Calculated properties

[RPBE] Si diffusion along the fcc Rh Σ3[1-10](112) STGB (remark: the same calculation in r2SCAN missed its lab check): solute segregation energy from the preferred site in bulk rhodium (negative for binding) = -0.40 eV
[r²SCAN] diffusive transport of ruthenium along the Rh(111)/TiN(111) coincidence interface (TiN terminated by N), 16:13 heterointerface supercell, azimuthal angle 13.9°, misfit strain of -0.4% and -0.4% accommodated in TiN (remark: this method missed its lab check; an idealized interface; not relaxed in its magnetic state): solute segregation energy from the preferred site in bulk rhodium (negative for binding) = -0.12 eV
[GGA-PBEsol] Re diffusion along the coincidence-site-lattice interface between Rh(111) and Al-terminated α-Al2O3(0001), 3:1 heterointerface supercell, azimuthal angle 30°, misfit strain of -2.2% and -2.2% accommodated in Al2O3 (remark: the same calculation in r2SCAN missed its lab check; an idealized interface; not relaxed in its magnetic state; the cell's two interfaces act on each other across the thin layer): solute segregation energy from the preferred site in bulk rhodium (negative for binding) = -0.25 eV
[GGA-PBEsol] P diffusion along the coincidence interface of Rh(111) with Si-terminated 3C-SiC(111), matched at 4:3 surface cells, rotated by 30°, SiC strained by 0.7% and 0.7% (remark: the same calculation in r2SCAN missed its lab check; an idealized interface): solute segregation energy from the preferred site in bulk rhodium (negative for binding) = -0.40 eV